Simulation summary

compound & case & theory & remark & result \\
\hline
amorphous InZnO_x (In/Zn = 1/2) & O atom (bonded to 2 In and 2 Zn at 1.90 to 2.42 Å), undefected host, quenched structure no. 7 & r²SCAN & such values missed their lab check; a learned potential made the glass & C_Q(¹⁷O) -2.23 MHz; asymmetry ηQ of the quadrupole coupling tensor 0.63 \\
the reaction Ni(Cp)* → Ni(cyclo[CCHCHCHCH])* + H* on Ni-terminated δ-Ni2Si(100) (axes b < a < c) & - & harmonic transition-state theory on rev-vdW-DF2 & this method missed its lab check on barriers; an adsorbate's ring lies on the surface, and has nearly left its metal & 300 °C reverse rate constant per site at unit coverages, log10(k/s⁻¹) 11.1 \\
adsorbate-free Au(111) surface & ordered monolayer of the alkyne C14H26 (R-C≡CH → RCC* + ½ H2, R = dodecyl), 4.58 molecules per square nanometre, with 1 in the computational cell & r2SCAN+rVV10 on rev-vdW-DF2 geometries & this kind of calculation missed its lab check; such changes were mostly too negative; without the herringbone reconstruction & work function change upon coating -2.18 eV \\
Ru at the symmetric Σ9 (114)[1-10] tilt GB in Ir (fcc) & substitutional solute on the Ir site, 0.8 atoms nm⁻² & r2SCAN + Landauer transport & this method missed its lab check on pure metals' clean boundaries; a lower structure may exist; the solute hardly binds there; the solute's site lies off the boundary plane; may not be converged & solute-induced increase in specific grain boundary resistance 0 fΩ m²; RA 0.550 fΩ m²; mean electron reflectance 52.9 %; ballistic Landauer conductance per unit area 0.9621 ×10¹⁵ S/m² \\